Simulation summary

Na2Mo6Se3S3 (space group P-3) by r2SCAN+rVV10 → ρ 5.72 g/cm3, decomposition energy (negative if stable) 12 meV per atom, E_coh 4.76 eV/atom
calcium ferrite-type CaAl2O4 (space group Pnma, no. 62), interstitial H by r2SCAN, against HSE06's band edges → donor transition level below the conduction band minimum 1.70 eV, acceptor level position above Ev 5.05 eV, ionization energy of the deepest defect level, measured from the nearer band edge 1.70 eV, formation energy of H_i⁺ at the VBM relative to H2 gas -1.48 eV